First-principles data

Crystal, Symmetry, Case, Theory, Remark, Result, experiment
ZrS2, #29, uniaxially strained by -1.5% along [100], DFT-r2SCAN, -, average volume per atom 20.1 Å³/atom, -
Ti3SiO8, #12, lattice fixed to that of Sn3SiO8, optB88-vdW, doubtful, electron effective mass m* 1.11 m_0, -
scheelite-type HfGeO4, -, -, DFT-PBE, doubtful, directional harmonic mean hole mass ⟨1/mh*⟩⁻¹ 1.429 m_0, -
HfSnSiGeO8, #44, -, DFT-PBEsol, -, lattice parameter along the a axis 6.412 Å; b lattice parameter 6.517 Å; cell parameter along the c axis 5.997 Å; density 6.970 g/cm3; average nearest-neighbour interatomic distance 1.865 Å, -
In5Al2N7, #5, -1.6% isotropic strain within the (001) plane, PET-OMat-S (machine-learned potential), -, average volume per atom 14.1 Å³/atom, -
Sc2InGaO6, #146, "under biaxial strain of +1.5% in the (0001) plane, other dimensions fixed", DFT-HSE06, -, calculated lowest direct band-gap energy E_dir 4.398 eV, -
TaNbTi2Al12, #47, -, DFT-r2SCAN, -, calculated electronic band gap 0.00 eV, -
K5CuSb2, #166, -, PBEsol0, -, calculated electronic band gap 2.14 eV, -
TaSnPtS6, #156, at 3 GPa, DFT-PBEsol, -, DOS near EF (about ±0.2 eV) 0.229 states/eV per atom, -
LiAlS2, #156, -, mBJ, -, electron effective mass m* 0.34 m_0, -
Li2AgAs, #63, lattice fixed to that of Li2AgSb, MACE-MPA-0 (machine-learned potential), without LO-TO splitting, highest phonon wavenumber at q = 0 (without LO–TO splitting) 301 cm^-1, -
VNbO5, #6, -, r²SCANh, -, calculated lowest direct band-gap energy E_dir 2.486 eV, -
Co4GeSi3, #146, +0.75% isotropic strain within the (0001) plane, DFT-PBE, -, strain energy Es 1.372 meV atom⁻¹; half-trace of the in-plane stress tensor (compression negative) 2.698 GPa, -
GaSr2VO6, #123, -, DFT-PBEsol, -, E_form -2.74 eV atom⁻¹, -
TaNO, #12, "under biaxial strain of +1.6% in the (001) plane, other dimensions fixed", DFT-r2SCAN, -, average nearest-neighbour interatomic distance 1.963 Å; shortest O nearest-neighbour distance 1.923 Å; first-shell O bond distance (max.) 2.004 Å, -
TiWMo2Se6Te2, #8, -0.5% isotropic strain within the (100) plane, PBE+D3(BJ), -, DOS near EF (about ±0.4 eV) 0.375 states/eV per atom; strain energy Es 0.648 meV atom⁻¹; half-trace of the in-plane stress tensor (compression negative) -0.855 GPa, -
PdNi, P4/nmm, -, DFT-PBE, -, average volume per atom 13.2 Å³/atom, -
Cd6SSe5, #146, -, DFT-PBEsol, -, E_form -0.58 eV atom⁻¹, -
LiMg6AlO8, P4/mmm, -, DFT-PBE, -, E_form -2.68 eV atom⁻¹, -
Sn2TeSSe2, -, sheet, DFT-PBE, -, lattice parameter along the a axis 3.835 Å; b lattice parameter 6.776 Å; average nearest-neighbour interatomic distance 2.722 Å; thickness d from the bottommost to the topmost atom 3.501 Å; shortest Se nearest-neighbour distance 2.730 Å; first-shell Se bond distance (max.) 2.770 Å, -
ScGa2N3, #156, -, MACE-MPA-0+D3(BJ) (machine-learned potential), -, E_form -0.96 eV atom⁻¹, -
LiBeAs, #129, +0.75% isotropic strain within the (110) plane, GW (G₀W₀@PBE), -, calculated lowest direct band-gap energy E_dir 2.060 eV, -
hexagonal GeSb4Te7, P-3m1, +0.5% biaxial strain in the (0001) plane, DFT (LDA), doubtful: the gap is so narrow that the bands may be crossed or inverted, calculated electronic band gap 0.08 eV, "GeSb4Te7 (amorphous): optical gap 0.5 eV (film, optical transmission)"
tetragonal BaTiO3, P4mm, "-4.5% uniaxial strain along [001], other dimensions held", GW (G₀W₀@LDA), -, calculated lowest direct band-gap energy E_dir 3.665 eV, "unstrained BaTiO3 (P4mm): smallest direct gap 3.05 eV (298 K, optical absorption)"
Pb3Si4Ge7, #8, -, DFT-PBE, -, E_form 0.19 eV atom⁻¹, -
HfPtS4, #10, uniaxially strained by -0.8% along [001], MACE-MPA-0+D3(BJ) (machine-learned potential), -, strain energy Es 0.333 meV atom⁻¹; σ_uniaxial (tensile > 0) -0.685 GPa, -
Co3Pd, C2/m, -, EAM (force field), -, compression modulus 175 GPa, -
Sc3Al2InN6, #157, -, r²SCANh, -, calculated lowest direct band-gap energy E_dir 3.663 eV, -
CdHgSSe, #160, -3% isotropic strain within the (0001) plane, vdW-DF-cx, -, average volume per atom 25.9 Å³/atom, -
Hf2Zr2SnS10, P-3m1, "+1.5% biaxial strain in the (0001) plane, other dimensions held", r²SCAN+rVV10, -, electron effective mass m* 0.65 m_0, -
VMoS2Te2, #156, -, PBE+D3(BJ), -, average volume per atom 20.4 Å³/atom, -
HfZrGe2O8, I-4, -1% biaxial strain in the (001) plane, DFT-r2SCAN, -, lattice parameter along the a axis 4.814 Å; cell parameter along the c axis 10.63 Å; density 7.322 g/cm3; average nearest-neighbour interatomic distance 1.825 Å; shortest Ge nearest-neighbour distance 1.768 Å; first-shell Ge bond distance (max.) 1.768 Å, -